* hydroxylated α-quartz SiO₂(0001) (9.7 geminal OH/nm²), N atom (in C12H33N4Zr; bonded to H, 2 C and Zr; donating an H bond to O) of reacted Zr(NEtMe)4 (turned into C12H33N4Zr (with H from the slab, on O)), θ = 0.70 nm⁻²: r2SCAN on r2SCAN+rVV10 geometries (remark: other products may be lower) Bader charge of N (ground state) -1.22 e, Bader charge of N (with the core hole, counting its charge) -1.21 e, adsorbate's gain of Bader electrons with the core hole (which overstates the charge transfer) 0.08
* clean AlN(101̄0) slab, surface N atom (bonded to 3 Al, and to Mg of the adsorbate; 0.1 Å above the adsorbate-free surface's top heavy atom; one of 2 alike) beside intact adsorbed MgCp2, θ = 1.08 nm⁻²: r2SCAN on r2SCAN+rVV10 geometries (remark: partly dissociated, with a bond stretched by over 18%) Bader charge of N (ground state) -2.37 e, Bader charge of N (with the core hole, counting its charge) -1.75 e
* beta-N₄Si₃, Bi_Si center, in the q = -1 charge state: r2SCAN Bader charge of N (mean over 3 atoms 1.8 Å from the defect's centre) -2.06 e, Bader charge of N (one atom 2.7 Å from the defect's centre) -2.20 e, Bader charge of N (one atom 2.9 Å from the defect's centre) -2.29 e, Bader charge of Si (mean over 4 atoms 2.9 Å from the defect's centre) 3.08 e, Bader charge of Si (mean over 2 atoms 3.0 Å from the defect's centre) 3.08 e, Bader charge of N (mean over 2 atoms 3.5 Å from the defect's centre) -2.31 e
* gallium nitride (GaN), Ruᵢ center, charge +2, atom: N with 4 Ga at 1.98 to 2.06 Å and 1 Ru at 2.25 Å, 2.2 Å from the defect: r2SCAN Bader charge of N (ground state) -1.55 e, change in the Bader charge of N (from the perfect crystal) 0.06 e
* Ru(0001) (clean surface), N atom (in C8H24N4Ta; bonded to 2 C and Ta, and to Ru of the surface; one of 3 alike) of the adsorbed product of the step Ta(NMe2)5 → Ta(NMe2)4* + NMe2*, θ = 0.99 nm⁻²: r2SCAN on r2SCAN+rVV10 geometries (remark: the product may have lower forms) Bader charge of N (ground state) -1.18 e, Bader charge of N (with the core hole, counting its charge) -1.18 e, adsorbate's gain of Bader electrons with the core hole (which overstates the charge transfer) 0.76, range of the initial-state N 1s shifts over the like atoms (highest less lowest) 0.06 eV
* bare, distorted (100) surface of cubic TaN, surface N atom (bonded to 5 Ta; level with the surface's top heavy atom; one of 4 alike): r2SCAN on r2SCAN+rVV10 geometries (remark: the thin slab distorts; the surface is metastable, as it has a lower form) Bader charge of N (ground state) -1.62 e, Bader charge of N (with the core hole, counting its charge) -1.39 e
* Mo(110) (clean surface), N atom (in C6H18HfN3; bonded to 2 C and Hf) of the adsorbed product of the step Hf(NMe2)4 → Hf(NMe2)3* + NMe2*, θ = 0.89 nm⁻²: r2SCAN on r2SCAN+rVV10 geometries (remark: the product may have lower forms) Bader charge of N (ground state) -1.30 e
* Si(100)-(2×1), with one OH and one H on each dimer, and every OH on the same side of the row, N atom (bonded to 3 Si of the surface) of reacted NF3 (split into N (on Si) and 3 × F (on Si)), coverage 0.85 per nm²: r2SCAN on r2SCAN+rVV10 geometries (remark: other products may be lower) Bader charge of N (ground state) -2.24 e, Bader charge of N (with the core hole, counting its charge) -1.73 e, adsorbate's gain of Bader electrons with the core hole (which overstates the charge transfer) 0.46